Computed values

[optB88-vdW//rev-vdW-DF2] the reaction RuCl2(CO)3* + Si* → RuCl(CO)3* + SiCl* on Ru/Si-terminated CsCl-type RuSi(110) (remark: this method puts whole depositions too far uphill): reaction energy (each species adsorbed separately) = -0.86 eV
[optB88-vdW//r2SCAN+rVV10] W(110) (clean surface), reaction SiH(NMe2)3 → SiH(NMe2)2* + NMe2* (SiH(NMe2)3 = tris(dimethylamino)silane), surface cell area 1.13 nm² (remark: not checked against measurements): reaction energy (from the separated reactants to the adsorbed products) = -2.86 eV
[PBEsol on HSE06 geometries] diamond cubic silicon, nearest-neighbor Cr_i–B_Si pair, charge 0, spin 5/2, about C3v symmetry, nucleus: Si with 1 B at 2.16 Å, 3 Si at 2.37 to 2.46 Å and 1 Cr at 2.59 Å, 2.59 Å from the atom with the most spin, mean of 3 alike (remark: the isotropic part lacks core polarization): isotropic ²⁹Si hyperfine coupling a = 3.22 MHz, axial ²⁹Si hyperfine coupling b (A∥ = a + 2b) = -1.76 MHz
[RPBE] L12 Ru3Nb (remark: not checked against measurements): Fermi surface area summed over both spins = 61.7 Å⁻², mean Fermi velocity = 5.99 ×10⁵ m/s, density of states at the Fermi level = 1.11 states/(eV atom)
[rev-vdW-DF2//r2SCAN+rVV10] otherwise clean (10-10) surface of β-Si3N4 at an adsorbed HF coverage of 4.5 nm⁻², 1.32 nm² supercell (remark: a rebuilt layer, which a real surface needn't reach): shift of the vacuum level from the unmodified surface (against the potential deep in the slab) = -0.36 eV
[rev-vdW-DF2//r2SCAN+rVV10] Si(001)-2×1 surface with a single subsurface C atom beneath the reactive site, otherwise clean, reaction BH2* → BH* + H* (decomposition of an adsorbed fragment; the group's H moves to a surface Si atom that is three or more bonds from its site, and its B atom bonds to a surface Si atom that is two bonds from its site) at the two atoms of one dimer (Si-BH2 and Si-H), 2.36 nm² supercell (remark: not checked against measurements; the surface rearranged as it relaxed): reaction energy = -0.15 eV
[LDA] NaCl-type MgO with 1 Be substituted for Mg per 16 formula units, (111) film clamped to the lattice of NbN, space group Cm, pseudocubic axes a ≤ b ≤ c, single domain at 0 K and fixed strain (remark: the same calculation in r2SCAN+rVV10 missed its lab check; r2SCAN+rVV10 misses the rise in permittivity seen in real (Be,Mg)O films): mean static permittivity = 12.3, static permittivity normal to the film = 12.0, static permittivity along a = 11.8, static permittivity along b = 12.5, static permittivity along c = 12.5
[ωB97M-V/SMD//B3LYP-D4 with no outer waters] aqueous [LaCl(H2O)7]²⁺, square antiprismatic, singlet: HOMO energy = -10.052 eV, LUMO energy (may be a diffuse state) = 0.235 eV, continuum solvation energy = -1005.8 kJ/mol, dipole moment (about the center of mass) = 18.73 D